First-principles data

MACE-MPA-0 (machine-learned potential) run on Y3WHf3N8 (R-3m) finished: Hill-averaged shear modulus GH = 121.2 GPa, modulus of elasticity (Hill average) = 302.0 GPa, single-crystal elastic constant C11 = 360.5 GPa, single-crystal elastic constant C12 = 118.4 GPa, single-crystal elastic constant C13 = 114.4 GPa, single-crystal elastic constant C33 = 368.4 GPa
SevenNet-l3i5 (machine-learned potential) run on Sc2Te3 (P21/m) finished: Hill-averaged shear modulus GH = 14.10 GPa, modulus of elasticity (Hill average) = 36.55 GPa, ν (Hill average) = 0.296, polycrystalline longitudinal sound velocity = 3.076 km s⁻¹, S-wave velocity of the polycrystalline material = 1.656 km s⁻¹, θD from elastic constants = 176.1 K